Calculated properties

brüggenite (Ca(IO3)2·H2O) / DFT-r2SCAN / Pugh's ratio B/G 1.66 / longitudinal wave velocity 3.85 km s⁻¹ / speed of sound (transverse waves) 2.23 km s⁻¹ / average elastic wave velocity vm 2.47 km s⁻¹ / Debye temperature TD 311 K / κL,min 0.82 W/(m·K)
C26H16N8O2 [P-1, triclinic] / r2SCAN+rVV10 / Pugh's ratio B/G 2.43 / longitudinal wave velocity 3.85 km s⁻¹ / speed of sound (transverse waves) 1.98 km s⁻¹ / average elastic wave velocity vm 2.22 km s⁻¹ / Debye temperature TD 307 K / κL,min 0.94 W/(m·K)
Mn2SrBa4O9 [P321, trigonal] / r2SCAN+U / Pugh's ratio B/G 1.97 / longitudinal wave velocity 5.14 km s⁻¹ / speed of sound (transverse waves) 2.83 km s⁻¹ / average elastic wave velocity vm 3.15 km s⁻¹ / Debye temperature TD 376 K / κL,min 0.96 W/(m·K)
PtTi10Sb5 [I422, tetragonal] / DFT-r2SCAN (remark: metallic, and in good metals electrons carry most of the heat) / Pugh's ratio B/G 1.98 / longitudinal wave velocity 5.53 km s⁻¹ / speed of sound (transverse waves) 3.04 km s⁻¹ / average elastic wave velocity vm 3.39 km s⁻¹ / Debye temperature TD 384 K / κL,min 0.94 W/(m·K)
GaInCu2O4 [P-3m1, trigonal] / DFT-r2SCAN / Pugh's ratio B/G 3.25 / longitudinal wave velocity 5.81 km s⁻¹ / speed of sound (transverse waves) 2.71 km s⁻¹ / average elastic wave velocity vm 3.06 km s⁻¹ / Debye temperature TD 395 K / κL,min 1.2 W/(m·K)
Sr4BiTe3 [Pm-3m] / r2SCAN+rVV10 (remark: metallic, and in good metals electrons carry most of the heat) / Pugh's ratio B/G 2.04 / longitudinal wave velocity 3.28 km s⁻¹ / speed of sound (transverse waves) 1.79 km s⁻¹ / average elastic wave velocity vm 1.99 km s⁻¹ / Debye temperature TD 177 K / κL,min 0.34 W/(m·K)
RhLa6Ge2 [P-62m, hexagonal] / DFT-r2SCAN (remark: metallic, and in good metals electrons carry most of the heat) / Pugh's ratio B/G 2.88 / longitudinal wave velocity 3.37 km s⁻¹ / speed of sound (transverse waves) 1.64 km s⁻¹ / average elastic wave velocity vm 1.84 km s⁻¹ / Debye temperature TD 179 K / κL,min 0.39 W/(m·K)
FeMnSe4 [P2/m, monoclinic] / r2SCAN+rVV10 (remark: metallic, and in good metals electrons carry most of the heat) / Pugh's ratio B/G 1.98 / longitudinal wave velocity 3.34 km s⁻¹ / speed of sound (transverse waves) 1.83 km s⁻¹ / average elastic wave velocity vm 2.04 km s⁻¹ / Debye temperature TD 224 K / κL,min 0.53 W/(m·K)
Zn4Ta2O9 [P-1] / DFT-r2SCAN / Pugh's ratio B/G 2.52 / longitudinal wave velocity 5.36 km s⁻¹ / speed of sound (transverse waves) 2.73 km s⁻¹ / average elastic wave velocity vm 3.06 km s⁻¹ / Debye temperature TD 402 K / κL,min 1.2 W/(m·K)
C21H25NO6 [P1, triclinic] / r2SCAN+rVV10 / Pugh's ratio B/G 2.09 / longitudinal wave velocity 3.45 km s⁻¹ / speed of sound (transverse waves) 1.86 km s⁻¹ / average elastic wave velocity vm 2.08 km s⁻¹ / Debye temperature TD 298 K / κL,min 0.93 W/(m·K)
HoKRb2F6 [P21/c, monoclinic] / DFT-r2SCAN / Pugh's ratio B/G 2.62 / longitudinal wave velocity 3.57 km s⁻¹ / speed of sound (transverse waves) 1.79 km s⁻¹ / average elastic wave velocity vm 2.01 km s⁻¹ / Debye temperature TD 222 K / κL,min 0.55 W/(m·K)
AlInZnTe2Se2 [P1, triclinic] / r2SCAN+rVV10 / Pugh's ratio B/G 1.84 / longitudinal wave velocity 3.59 km s⁻¹ / speed of sound (transverse waves) 2.01 km s⁻¹ / average elastic wave velocity vm 2.24 km s⁻¹ / Debye temperature TD 218 K / κL,min 0.45 W/(m·K)
GaCa2Ge2 [P4/mbm, tetragonal] / DFT-r2SCAN (remark: metallic, and in good metals electrons carry most of the heat) / Pugh's ratio B/G 1.50 / longitudinal wave velocity 4.77 km s⁻¹ / speed of sound (transverse waves) 2.83 km s⁻¹ / average elastic wave velocity vm 3.14 km s⁻¹ / Debye temperature TD 331 K / κL,min 0.73 W/(m·K)
Sn2Se3S [Pm, monoclinic] / r2SCAN+rVV10 / Pugh's ratio B/G 1.62 / longitudinal wave velocity 3.31 km s⁻¹ / speed of sound (transverse waves) 1.92 km s⁻¹ / average elastic wave velocity vm 2.13 km s⁻¹ / Debye temperature TD 216 K / κL,min 0.46 W/(m·K)
Ag2K2GeSe4 [Fddd, orthorhombic] / r2SCAN+rVV10 / Pugh's ratio B/G 2.41 / longitudinal wave velocity 3.02 km s⁻¹ / speed of sound (transverse waves) 1.56 km s⁻¹ / average elastic wave velocity vm 1.75 km s⁻¹ / Debye temperature TD 173 K / κL,min 0.38 W/(m·K)
C4H9B5La2O15 [Cc, monoclinic] / r2SCAN+rVV10 / Pugh's ratio B/G 1.79 / longitudinal wave velocity 5.41 km s⁻¹ / speed of sound (transverse waves) 3.06 km s⁻¹ / average elastic wave velocity vm 3.40 km s⁻¹ / Debye temperature TD 473 K / κL,min 1.4 W/(m·K)
Y3Pt2Ag [Cmmm] / DFT-r2SCAN (remark: metallic, and in good metals electrons carry most of the heat) / Pugh's ratio B/G 2.92 / longitudinal wave velocity 3.94 km s⁻¹ / speed of sound (transverse waves) 1.91 km s⁻¹ / average elastic wave velocity vm 2.15 km s⁻¹ / Debye temperature TD 229 K / κL,min 0.55 W/(m·K)
RhY4Se2S [P2/m, monoclinic] / DFT-r2SCAN (remark: metallic, and in good metals electrons carry most of the heat) / Pugh's ratio B/G 1.89 / longitudinal wave velocity 4.73 km s⁻¹ / speed of sound (transverse waves) 2.64 km s⁻¹ / average elastic wave velocity vm 2.93 km s⁻¹ / Debye temperature TD 305 K / κL,min 0.68 W/(m·K)
TaAgCs2S4 [Fddd, orthorhombic] / r2SCAN+rVV10 / Pugh's ratio B/G 2.47 / longitudinal wave velocity 2.56 km s⁻¹ / speed of sound (transverse waves) 1.31 km s⁻¹ / average elastic wave velocity vm 1.47 km s⁻¹ / Debye temperature TD 138 K / κL,min 0.29 W/(m·K)
SnBiLaO6 [P-31c, trigonal] / DFT-r2SCAN / Pugh's ratio B/G 2.51 / longitudinal wave velocity 5.33 km s⁻¹ / speed of sound (transverse waves) 2.72 km s⁻¹ / average elastic wave velocity vm 3.05 km s⁻¹ / Debye temperature TD 368 K / κL,min 0.98 W/(m·K)
Sr3Ge2N2 [P21/m] / DFT-r2SCAN (remark: metallic, and in good metals electrons carry most of the heat) / Pugh's ratio B/G 1.66 / longitudinal wave velocity 4.63 km s⁻¹ / speed of sound (transverse waves) 2.67 km s⁻¹ / average elastic wave velocity vm 2.97 km s⁻¹ / Debye temperature TD 314 K / κL,min 0.70 W/(m·K)
Sc4SeS5 [C2/m, monoclinic] / DFT-r2SCAN / Pugh's ratio B/G 1.64 / longitudinal wave velocity 5.73 km s⁻¹ / speed of sound (transverse waves) 3.33 km s⁻¹ / average elastic wave velocity vm 3.69 km s⁻¹ / Debye temperature TD 391 K / κL,min 0.87 W/(m·K)
Mo2Sr3N6 [Imm2, orthorhombic] / DFT-r2SCAN / Pugh's ratio B/G 2.14 / longitudinal wave velocity 4.50 km s⁻¹ / speed of sound (transverse waves) 2.42 km s⁻¹ / average elastic wave velocity vm 2.70 km s⁻¹ / Debye temperature TD 319 K / κL,min 0.82 W/(m·K)
Sn3TeSe6 [P21/m] / r2SCAN+rVV10 (remark: metallic, and in good metals electrons carry most of the heat) / Pugh's ratio B/G 2.21 / longitudinal wave velocity 2.81 km s⁻¹ / speed of sound (transverse waves) 1.49 km s⁻¹ / average elastic wave velocity vm 1.67 km s⁻¹ / Debye temperature TD 163 K / κL,min 0.35 W/(m·K)
CrTlS2 [R3m, rhombohedral] / DFT-r2SCAN / Pugh's ratio B/G 2.00 / longitudinal wave velocity 4.08 km s⁻¹ / speed of sound (transverse waves) 2.23 km s⁻¹ / average elastic wave velocity vm 2.49 km s⁻¹ / Debye temperature TD 270 K / κL,min 0.63 W/(m·K)
Ca2MgNiGa6 [P-3m1] / DFT-r2SCAN (remark: metallic, and in good metals electrons carry most of the heat) / Pugh's ratio B/G 2.00 / longitudinal wave velocity 4.63 km s⁻¹ / speed of sound (transverse waves) 2.54 km s⁻¹ / average elastic wave velocity vm 2.83 km s⁻¹ / Debye temperature TD 312 K / κL,min 0.74 W/(m·K)
C10H10N2O2S [Cc, monoclinic] / r2SCAN+rVV10 / Pugh's ratio B/G 3.65 / longitudinal wave velocity 3.32 km s⁻¹ / speed of sound (transverse waves) 1.49 km s⁻¹ / average elastic wave velocity vm 1.68 km s⁻¹ / Debye temperature TD 232 K / κL,min 0.76 W/(m·K)
MnAs2 [Pnnm, orthorhombic] / DFT-r2SCAN (remark: metallic, and in good metals electrons carry most of the heat) / Pugh's ratio B/G 1.48 / longitudinal wave velocity 4.71 km s⁻¹ / speed of sound (transverse waves) 2.81 km s⁻¹ / average elastic wave velocity vm 3.11 km s⁻¹ / Debye temperature TD 350 K / κL,min 0.82 W/(m·K)
SrMnOSe [P21/m] / DFT-r2SCAN / Pugh's ratio B/G 2.38 / longitudinal wave velocity 3.86 km s⁻¹ / speed of sound (transverse waves) 2.01 km s⁻¹ / average elastic wave velocity vm 2.24 km s⁻¹ / Debye temperature TD 237 K / κL,min 0.55 W/(m·K)
Fe4Y2Ba6O15 [P2/c, monoclinic] / r2SCAN+U / Pugh's ratio B/G 2.05 / longitudinal wave velocity 5.30 km s⁻¹ / speed of sound (transverse waves) 2.88 km s⁻¹ / average elastic wave velocity vm 3.21 km s⁻¹ / Debye temperature TD 376 K / κL,min 0.95 W/(m·K)
monoclinic Li2FeS2O8 / r2SCAN+U / Pugh's ratio B/G 1.73 / longitudinal wave velocity 5.54 km s⁻¹ / speed of sound (transverse waves) 3.16 km s⁻¹ / average elastic wave velocity vm 3.51 km s⁻¹ / Debye temperature TD 460 K / κL,min 1.3 W/(m·K)
PdCaTe [P63/mmc, hexagonal] / DFT-r2SCAN / Pugh's ratio B/G 2.92 / longitudinal wave velocity 3.84 km s⁻¹ / speed of sound (transverse waves) 1.86 km s⁻¹ / average elastic wave velocity vm 2.09 km s⁻¹ / Debye temperature TD 216 K / κL,min 0.50 W/(m·K)